Simulation summary

[HSE06@PBE] BaCaLuAsO6 (P42/mmc): calculated VBM–CBM gap = 4.87 eV
[LDA] MoS2, atomically thin sheet: calculated VBM–CBM gap = 1.57 eV
[PBE] LiCo4Au2Cd (Pmmm, no. 47): calculated VBM–CBM gap = 0.00 eV
[rev-vdW-DF2] HfMoSe4 (P-3m1, no. 164), +0.75% biaxial strain in the (0001) plane: calculated VBM–CBM gap = 0.00 eV